Within GGA-PBEsol, Y2Fe17 in R-3m is found to have a formation energy from the elements of 0.00 eV atom⁻¹.